Q: What does PBE+D3(BJ) give for an isolated sheet of PdS₆Ta₂ (C2/m) (layer number N = 1)?
A: The mean distance to the nearest neighbour is 2.408 Å, the height between the outermost atoms is 3.675 Å, the lattice constant a is 3.252 Å and the lattice constant b is 18.12 Å.